First-principles data

a shorted capacitor of wurtzite AlN (0001) between Cr(001) electrodes, 8 cation planes thick, bcc Cr strained to fit the film, abrupt single-domain model; r2SCAN+rVV10 (remark: not checked against measurements); zero-field out-of-plane polarisation of the structure at the film centre, referenced to the layered hexagonal structure: 135.2 μC/cm²; relative change in out-of-plane lattice spacing from bulk to film center at the same in-plane lattice: -0.1 %; mean out-of-plane polar cation–anion displacement δz in the bulk crystal: 0.59 Å